Simulation summary

We ran PBEsol on SiO2 [Pnma] and found that its E_f is -2.72 eV atom⁻¹. Measurements on SiO2 (α-quartz, P3121) find a formation enthalpy of -3.15 eV/atom (298 K). We ran r2SCAN+D3(BJ)-ATM on Mg2ZrS4 [C2/m] (remark: doubtful: it includes the strain energy of another functional's geometry) and found that its E_f is -1.71 eV atom⁻¹. We ran rVV10 on SrAu2PdGe [Imm2] and found that its E_f is -0.55 eV atom⁻¹. We ran MACE-MPA-0 (machine-learned potential) on CsO [Cmce] and found that its E_f is -1.12 eV atom⁻¹. As measured, Cs2O2 (Immm) has a formation enthalpy of -497.87 kJ/mol (298.15 K). We ran PBEsol on SrPt2Zn3 [P6/mmm] and found that its E_f is -0.59 eV atom⁻¹. When VSn3 [I4/mmm] is calculated with r2SCAN+D3(BJ)-ATM, the E_f is 0.29 eV atom⁻¹. When Ti3In [Pm-3n] is calculated with MACE-MPA-0 (machine-learned potential), the E_f is -0.13 eV atom⁻¹. We ran r²SCAN on ordered Cd0.25Mg0.75O [P-4m2] and found that its E_f is -2.40 eV atom⁻¹. We ran rVV10 on Sc2GaP [Cmcm] (remark: doubtful: it includes the strain energy of another functional's geometry) and found that its E_f is -1.01 eV atom⁻¹. We ran HSE06 on Ag4S3O3 [P1] (remark: doubtful: it includes the strain energy of another functional's geometry) and found that its E_f is 0.37 eV atom⁻¹. When In2SnS5 [P1] is calculated with r²SCAN, the E_f is -0.55 eV atom⁻¹. We ran HSE06 on TiPtGe [P6_3/mmc] (remark: doubtful: it includes the strain energy of another functional's geometry) and found that its E_f is -0.84 eV atom⁻¹. When MgLuCu2 [Fm-3m] is calculated with SevenNet-l3i5 (machine-learned potential), the E_f is -0.24 eV atom⁻¹. We ran PBEsol on SrOsRuO6 [P312] and found that its E_f is -1.55 eV atom⁻¹. When Pb2SnSiAs4 [I-4] is calculated with r²SCAN, the E_f is 0.01 eV atom⁻¹. When ordered GaP0.75Sb0.25 [I-42m] is calculated with PET-OMat-S (machine-learned potential), the E_f is -0.31 eV atom⁻¹. We ran r2SCAN+rVV10 on Mn5Mo [C2/m] (remark: doubtful) and found that its E_f is 0.17 eV atom⁻¹. We ran LDA on Cd6HfO8 [Fm-3m] (remark: doubtful: it includes the strain energy of another functional's geometry) and found that its E_f is -1.68 eV atom⁻¹. We ran RPA@r2SCAN on AsSeI [P3m1] (remark: doubtful: it includes the strain energy of another functional's geometry) and found that its E_f is -0.19 eV atom⁻¹. We ran LDA on Cs2CaBr2I2 [I4/mmm] (remark: doubtful: it includes the strain energy of another functional's geometry) and found that its E_f is -2.07 eV atom⁻¹. When Re2MoS5Te [Cm] is calculated with HSE06+D3(BJ), the E_f is -0.57 eV atom⁻¹. When CsKCdO2 [C2/m] is calculated with rVV10 (remark: doubtful: it includes the strain energy of another functional's geometry), the E_f is -1.24 eV atom⁻¹. We ran r²SCAN on AsTaO4 [Cm] and found that its E_f is -2.20 eV atom⁻¹. We ran PBEsol on VTaP2 [Imm2] and found that its E_f is -0.96 eV atom⁻¹. We ran optB88-vdW on TaNb2V2N5 [P3m1] and found that its E_f is -1.31 eV atom⁻¹. When AsVO4 [I4_1/amd] is calculated with HSE06 (remark: doubtful: it includes the strain energy of another functional's geometry), the E_f is -1.62 eV atom⁻¹. When ZnHg2TeSSe [P2_1] is calculated with WC (remark: doubtful: it includes the strain energy of another functional's geometry), the E_f is -0.34 eV atom⁻¹. We ran r²SCAN on SrGaB2S2O4 [P-1] and found that its E_f is -1.95 eV atom⁻¹. We ran rVV10 on Te2P2S [R-3m] and found that its E_f is 0.10 eV atom⁻¹. We ran MACE-MPA-0 (machine-learned potential) on Sn4SSeTe2 [R3m] and found that its E_f is -0.35 eV atom⁻¹. When Co5Al4Pb [P4/mmm] is calculated with MACE-MPA-0 (machine-learned potential), the E_f is -0.30 eV atom⁻¹. When Sc2SeO [R-3m] is calculated with PBEsol, the E_f is -2.24 eV atom⁻¹.